Calculations on La$_{6}$AuSn$_{2}$ (space group #189) with r2SCAN yield an intraband plasma frequency of 1.77 eV, a v$_{F}$,rms of 2.35 ×10⁵ m/s, an interconnect figure of merit ρλ of 40.0 ×10⁻¹⁶ Ω m², an ω$_{p}$,min of 1.52 eV, a highest plasma frequency ω$_{p}$ in any direction of 2.18 eV and a figure of merit ρλ along the optimal transport axis of 26.5 ×10⁻¹⁶ Ω m².